compound	case	theory	remark	adatom binding energy Eb, free-atom reference (positive = bound) [eV]
a single Ti adatom on bare Si(100), with buckled dimers (p(2×2))	unreacted with the surface	rev-vdW-DF2	the same calculation in r2SCAN+rVV10 missed its lab check	5.41
single Ir adatom on α-cristobalite SiO2(101) with 2.4 OSiMe3 and 2.4 OH per nm²	unreacted with the surface	HSE06+D3(BJ)//r2SCAN+rVV10	the same calculation in r2SCAN+rVV10 missed its lab check; may include a change of the surface itself; an atom lies within the surface; rests on an intact structure that is metastable against reacting with the surface	1.66